{"formula": "InGaZnO4 with an amorphous structure", "case": "O atom (bonded to 2 Ga; to 2 Ga and 1 Zn without the defect; 1.84 Å from the defect) at interstitial H (charge +1; as a hydroxyl; nearest metals In at 2.5 Å, In at 2.7 Å, Ga at 2.7 Å, Ga at 2.9 Å and In at 3.1 Å)", "xc": "LAK on r2SCAN geometries", "remark": "such values missed their lab check; a learned potential made the glass", "quadrupole coupling C_Q of ¹⁷O [MHz]": -5.84}